DFT results

Within TASK, In2Sb4O8BrCl (I4/mmm) is found to have an electron band mass of 0.30 m_0.

C5H10N2O7P2 (P-1) (P = 4 GPa) was studied in rVV10 (remark: doubtful), where its electron band mass equals 3.90 m_0.

Ge2H4O2SSe (Pc) (at 4 GPa) was studied in rVV10, where its electron band mass equals 0.65 m_0.

C34H16 (P2_1/c) ((001) plane strained biaxially by -1.5%) was studied in HSE06+D3, where its electron band mass equals 1.21 m_0.

BaSrZr2O6 (I-42m) was studied in LDA, where its electron band mass equals 0.71 m_0.

Cd3HgSeTe3 (P3m1) was studied in MVS, where its electron band mass equals 0.15 m_0.

Within r2SCAN+D3(BJ), CH4 (I-43m) (at 1.5 GPa) is found to have an electron band mass of 0.62 m_0.

CdGa4O7 (C2/c) was studied in r2SCAN, where its electron band mass equals 0.28 m_0.

C2H8FN4O4P (Cc) (-2.4% uniaxial deformation along [001]) was studied in r2SCAN+D3(BJ) (remark: doubtful), where its electron band mass equals 3.34 m_0.

LuScO3 (R3c) was studied in optB88-vdW (remark: doubtful), where its electron band mass equals 2.09 m_0.

Within LDA, a 2D form of SnS2 (under an in-plane biaxial strain of +1.2%) is found to have an electron band mass of 0.36 m_0.

Within PBEsol, Mg2BiSbN4 (Pmn2_1) is found to have an electron band mass of 0.58 m_0.